* CoFeNi in #38, biaxially strained by -3% in the (001) plane: PBEsol cell volume per atom 10 Å^3/atom
* CuO4Sn3 in #99, biaxially strained by +2% in the (001) plane: rev-vdW-DF2 a 3.921 Å, lattice constant c 8.850 Å, crystal density 5.902 g/cm^3, mean distance to the closest neighbouring atom 2.159 Å, minimum first-shell distance around O 1.985 Å, longest center-to-vertex distance in the O coordination polyhedron 2.280 Å
* Hf3Zn in Pmm2: PBE calculated energy gap 0.0 eV
* HgMgSe2 in #186: PBEsol cell volume per atom 28 Å^3/atom
* Al2BiLuO6 in #123: LDA elastic stiffness c33 394.8 GPa, elastic stiffness c44 152.4 GPa
* Na3O4Sb in #218, biaxially strained by +2% in the (111) plane: HSE06@PBE calculated energy gap 4.0 eV
* C4LiPb2 in #38: PBE crystal density 5.147 g/cm^3, mean distance to the closest neighbouring atom 1.847 Å, a 3.388 Å, b lattice parameter 5.325 Å, lattice constant c 16.79 Å, average nearest-neighbor distance at the 4-coordinate Pb site 3.025 Å
* BInSb2 in #156: HSE06 calculated energy gap 0.0 eV
* Ge7Si3 in #160, under uniaxial strain of +1.5% in the [0001] direction: PBE cell volume per atom 23 Å^3/atom
* Al2GaN4Sc in #6: PBE (remark: without LO-TO splitting) highest-frequency Γ mode without LO–TO splitting 697 cm⁻¹
* Br6Cs2PbSn in #225, under uniaxial strain of +0.8% in the [001] direction: PBEsol calculated energy gap 0.7 eV
* AlAs2Ga3P2 in #8: PBEsol (remark: without LO-TO splitting) highest-frequency Γ mode without LO–TO splitting 427 cm⁻¹
* Al2AsSb in #156, biaxially strained by -3% in the (0001) plane: PW91 calculated energy gap 0.5 eV
* Se3TeV2, isolated sheet, strained -1.2% along both in-plane axes: r2SCAN total magnetic moment per atom 0.3 Bohr magnetons per atom
* C4Nb3Ta in #187: PBE (remark: doubtful) density of states within about 0.2 eV of the Fermi energy 0.431 states/eV per atom
* AlMnNiSn in #216: PET-OMat-S (machine-learned potential) (remark: without LO-TO splitting) highest-frequency Γ mode without LO–TO splitting 249 cm⁻¹